Simulation summary

Compound, Space group, Case, Functional, Remark, Result
Au2Pb, Fd-3m, r2SCAN structure, r2SCAN+SOC, -, ballistic conductance per area (across the (001) plane) 0.151 ×10¹⁵ S/m²; ballistic conductance per area (across the (110) plane) 0.159 ×10¹⁵ S/m²; ballistic conductance per area (across the (111) plane) 0.160 ×10¹⁵ S/m²
niobium aluminum nitride (Nb3Al2N), "P4132, cubic", r2SCAN structure, r2SCAN+SOC, -, ballistic conductance per area (across the (001) plane) 0.195 ×10¹⁵ S/m²; ballistic conductance per area (across the (110) plane) 0.196 ×10¹⁵ S/m²; ballistic conductance per area (across the (111) plane) 0.198 ×10¹⁵ S/m²
L12 LuAl3, -, -, LAK, not checked against measurements, ballistic conductance per area (across the (001) plane) 0.573 ×10¹⁵ S/m²; ballistic conductance per area (across the (110) plane) 0.566 ×10¹⁵ S/m²; ballistic conductance per area (across the (111) plane) 0.541 ×10¹⁵ S/m²; ballistic conductance per area (mean over all planes) 0.563 ×10¹⁵ S/m²
yttrium aluminum silicide (YAlSi), "Cmcm, orthorhombic", "r2SCAN structure, axes a < c < b", DFT-r2SCAN, -, ballistic conductance per area (across the (001) plane) 0.370 ×10¹⁵ S/m²; ballistic conductance per area (across the (100) plane) 0.501 ×10¹⁵ S/m²; ballistic conductance per area (across the (010) plane) 0.262 ×10¹⁵ S/m²; ballistic conductance per area (across the (110) plane) 0.476 ×10¹⁵ S/m²; ballistic conductance per area (across the (101) plane) 0.451 ×10¹⁵ S/m²; ballistic conductance per area (across the (011) plane) 0.357 ×10¹⁵ S/m²
FeB-type YNi, Pnma, "r2SCAN structure, axes b < c < a", DFT-HSE06, -, ballistic conductance per area (across the (001) plane) 0.358 ×10¹⁵ S/m²; ballistic conductance per area (across the (100) plane) 0.518 ×10¹⁵ S/m²; ballistic conductance per area (across the (010) plane) 0.570 ×10¹⁵ S/m²; ballistic conductance per area (across the (110) plane) 0.594 ×10¹⁵ S/m²; ballistic conductance per area (across the (101) plane) 0.432 ×10¹⁵ S/m²; ballistic conductance per area (across the (011) plane) 0.504 ×10¹⁵ S/m²
L12 Ga3Sc, -, r2SCAN structure, r2SCAN+SOC, -, ballistic conductance per area (across the (001) plane) 0.814 ×10¹⁵ S/m²; ballistic conductance per area (across the (110) plane) 0.812 ×10¹⁵ S/m²; ballistic conductance per area (across the (111) plane) 0.793 ×10¹⁵ S/m²
intermetallic WAl12, "Im-3, cubic", r2SCAN structure, DFT-HSE06, -, ballistic conductance per area (across the (001) plane) 0.304 ×10¹⁵ S/m²; ballistic conductance per area (across the (110) plane) 0.318 ×10¹⁵ S/m²; ballistic conductance per area (across the (111) plane) 0.312 ×10¹⁵ S/m²
NbNiTe5, Cmcm, "r2SCAN structure, axes a < b < c", DFT-r2SCAN, "without dispersion, so weakly bound layers or chains may lie too far apart", ballistic conductance per area (across the (001) plane) 0.210 ×10¹⁵ S/m²; ballistic conductance per area (across the (100) plane) 0.283 ×10¹⁵ S/m²; ballistic conductance per area (across the (010) plane) 0.0660 ×10¹⁵ S/m²; ballistic conductance per area (across the (110) plane) 0.274 ×10¹⁵ S/m²; ballistic conductance per area (across the (101) plane) 0.281 ×10¹⁵ S/m²; ballistic conductance per area (across the (011) plane) 0.150 ×10¹⁵ S/m²
intermetallic Li2AgPb, "F-43m, cubic", r2SCAN structure, LAK, -, ballistic conductance per area (across the (001) plane) 0.584 ×10¹⁵ S/m²; ballistic conductance per area (across the (110) plane) 0.580 ×10¹⁵ S/m²; ballistic conductance per area (across the (111) plane) 0.588 ×10¹⁵ S/m²
rhodium antimonide (Rh2Sb), "Pnma, orthorhombic", "r2SCAN structure, axes b < a < c", DFT-PBEsol, -, ballistic conductance per area (across the (001) plane) 0.371 ×10¹⁵ S/m²; ballistic conductance per area (across the (100) plane) 0.276 ×10¹⁵ S/m²; ballistic conductance per area (across the (010) plane) 0.327 ×10¹⁵ S/m²; ballistic conductance per area (across the (110) plane) 0.322 ×10¹⁵ S/m²; ballistic conductance per area (across the (101) plane) 0.336 ×10¹⁵ S/m²; ballistic conductance per area (across the (011) plane) 0.348 ×10¹⁵ S/m²
scandium rhodium carbide (Sc3RhC4), "Immm, orthorhombic", "r2SCAN structure, axes a < b < c", DFT-r2SCAN, the lattice has imaginary phonons at 295 K in one or more functionals, ballistic conductance per area (across the (001) plane) 0.119 ×10¹⁵ S/m²; ballistic conductance per area (across the (100) plane) 0.490 ×10¹⁵ S/m²; ballistic conductance per area (across the (010) plane) 0.544 ×10¹⁵ S/m²; ballistic conductance per area (across the (110) plane) 0.498 ×10¹⁵ S/m²; ballistic conductance per area (across the (101) plane) 0.474 ×10¹⁵ S/m²; ballistic conductance per area (across the (011) plane) 0.518 ×10¹⁵ S/m²
intermetallic Mg3TiNi2, "Fd-3m, cubic", r2SCAN structure, DFT-PBEsol, -, ballistic conductance per area (across the (001) plane) 0.321 ×10¹⁵ S/m²; ballistic conductance per area (across the (110) plane) 0.326 ×10¹⁵ S/m²; ballistic conductance per area (across the (111) plane) 0.335 ×10¹⁵ S/m²